Na4MgFe3F12 (#229)
functional: PBE+U
atomic volume: 14 Å³ per atom